Calculated properties

r2SCAN with HSE06 band edges run on WN in contact with 4H-SiC(0001) (remark: this method failed its lab check) finished: electron barrier = 1.30 eV, hole barrier = 1.84 eV; vs measured: WN on SiC (4H): Schottky barrier for electrons = 0.91 eV (n-type, before anneal)
r2SCAN+rVV10 with HSE06 band edges run on film of cubic ScPd₃(100) on spinel ZnRh₂O₄(100) (remark: this method failed a lab check: a barrier's change between two metals on one substrate) finished: electron barrier = 1.47 eV, hole barrier = 1.47 eV
r2SCAN+rVV10 with HSE06 band edges run on film of β-Ta₂N(0001) on cubic SiC₂N₄(111) (remark: this method failed a lab check: a barrier's change between two metals on one substrate) finished: electron barrier = 3.28 eV, hole barrier = 2.29 eV
r2SCAN with HSE06 band edges run on MnAs in contact with GaSb(001) (remark: this method failed a lab check: a barrier's change between two contacts on one III–V crystal; this method failed a lab check: a barrier's change between two nitrides or other such compounds on Si or Ge) finished: electron barrier = 0.41 eV, hole barrier = 0.13 eV
r2SCAN+rVV10 with HSE06 band edges run on Nb(110) on top of Si₃N₄(101̄0) (α-silicon nitride type) finished: electron barrier = 3.60 eV
r2SCAN+rVV10 with HSE06 band edges run on film of α-Co₂Si(001) on B1 MgO(100) (remark: this method failed a lab check: a barrier's change between two metals on one substrate) finished: electron barrier = 3.68 eV, hole barrier = 3.02 eV
r2SCAN with HSE06 band edges run on Li on α-Ga2O3(0001) (remark: this method failed its lab check) finished: electron barrier = -0.19 eV, hole barrier = 4.81 eV
r2SCAN with HSE06 band edges run on ZrNi₃ in contact with AlGaN₂(0001) (remark: this method failed its lab check) finished: electron barrier = 1.60 eV, hole barrier = 2.59 eV
r2SCAN+rVV10 with HSE06 band edges run on Ta(110) on top of SiO₂(001) (α-cristobalite type) finished: electron barrier = 3.05 eV
r2SCAN with hybrid band edges run on amorphous Zn₀.₈La₀.₂O₁.₁/GaN insulator-semiconductor interface (remark: a learned potential made the glass; this method failed a lab check: barrier for electrons) finished: electron barrier = 0.23 eV
r2SCAN+rVV10 with HSE06 band edges run on film of hexagonal NbN(101̄0) on cubic K₂SiF₆(111) (remark: this method failed a lab check: a barrier's change between two metals on one substrate) finished: electron barrier = 5.73 eV, hole barrier = 4.47 eV
r2SCAN+rVV10 with HSE06 band edges run on film of orthorhombic TiSi(110) on tetragonal CaHCl(001) (remark: this method failed a lab check: a barrier's change between two metals on one substrate) finished: electron barrier = 1.48 eV, hole barrier = 3.44 eV
r2SCAN with HSE06 band edges run on NiB in contact with c-BN(001) (remark: this method failed its lab check) finished: electron barrier = 3.33 eV, hole barrier = 2.45 eV
r2SCAN with HSE06 band edges run on Pd₂B in contact with CdS(0001) (remark: this method failed its lab check) finished: electron barrier = 0.52 eV, hole barrier = 1.64 eV
r2SCAN+rVV10 with HSE06 band edges run on Mo(110) on HfO2(110) (polar orthorhombic hafnia structure) finished: electron barrier = 2.15 eV
r2SCAN+rVV10 with HSE06 band edges run on Pm-3m MgPd(110) on Cmcm InVO4(001) (remark: this method failed a lab check: a barrier's change between two metals on one substrate) finished: electron barrier = 0.99 eV, hole barrier = 3.66 eV
HSE06 hybrid DFT run on C substituting for Si at the Pt₂Si(001)/Si(001) interface, areal density 1.69 × 10¹⁴ cm⁻² (remark: another sort of site lies lower; a lone dopant may differ; an idealized interface; the same calculation in r2SCAN failed its lab check) finished: electron barrier = 0.38 eV, hole barrier = 0.77 eV
r2SCAN with HSE06 band edges run on Ti₂Cu₃ in contact with InAlAs₂(001) (remark: this method failed its lab check) finished: electron barrier = 0.48 eV, hole barrier = 0.88 eV
r2SCAN with hybrid band edges run on amorphous Ti0.6Y0.4O1.8 on SiGe (remark: a learned potential made the glass; this method failed its lab check) finished: electron barrier = 1.137 eV, hole barrier = 3.067 eV
r2SCAN with HSE06 band edges run on NbN on β-Ga2O3(001) (remark: this method failed its lab check) finished: electron barrier = 0.28 eV, hole barrier = 3.90 eV
r2SCAN with HSE06 band edges run on TiCu on AlSb(001) (remark: this method failed its lab check) finished: electron barrier = 0.84 eV, hole barrier = 0.73 eV
r2SCAN+rVV10 with HSE06 band edges run on film of hexagonal Cr₂AlC(0001) on mullite-type Bi₂Al₄O₉(010) (remark: this method failed a lab check: a barrier's change between two metals on one substrate) finished: electron barrier = 1.23 eV, hole barrier = 2.63 eV
r2SCAN with HSE06 band edges run on Ti₂Cu₃ in contact with c-BN(110) (remark: this method failed its lab check) finished: electron barrier = 3.25 eV, hole barrier = 2.53 eV
r2SCAN with HSE06 band edges run on ScAu on diamond(111) (remark: this method failed its lab check) finished: electron barrier = 4.04 eV, hole barrier = 1.26 eV
r2SCAN+rVV10 with HSE06 band edges run on film of fcc Cu(111) on orthorhombic Ca₃VN₃(010) (remark: this method failed a lab check: a barrier's change between two metals on one substrate) finished: electron barrier = 1.21 eV, hole barrier = 0.70 eV
r2SCAN with HSE06 band edges run on NbIr in contact with AlGaSb₂(001) (remark: this method failed its lab check) finished: electron barrier = 0.50 eV, hole barrier = 0.35 eV
r2SCAN with HSE06 band edges run on Co₂Si in contact with Si(110), with C segregation (remark: this method failed its lab check) finished: electron barrier = 0.59 eV, hole barrier = 0.53 eV
r2SCAN+rVV10 with HSE06 band edges run on film of tetragonal Mo₂N(101) on tetragonal Zr₃GeO₈(101) (remark: this method failed a lab check: a barrier's change between two metals on one substrate) finished: electron barrier = 1.91 eV, hole barrier = 3.80 eV
r2SCAN with HSE06 band edges run on PdBi₂ in contact with GaN(0001̄) (remark: this method failed its lab check) finished: electron barrier = 1.88 eV, hole barrier = 1.28 eV
r2SCAN with HSE06 band edges run on NiGa on 4H-SiC(000-1) (remark: this method failed its lab check) finished: electron barrier = 1.66 eV, hole barrier = 1.47 eV
r2SCAN+rVV10 with HSE06 band edges run on CuAu(101) on Pb-ended PbTiO3(100) (tetragonal perovskite structure) finished: electron barrier = 1.60 eV
r2SCAN+rVV10 with HSE06 band edges run on film of β-Mn-type Mo₃Al₂C(100) on chalcopyrite MgGeAs₂(110) (remark: this method failed a lab check: a barrier's change between two metals on one substrate) finished: electron barrier = 0.83 eV, hole barrier = 0.68 eV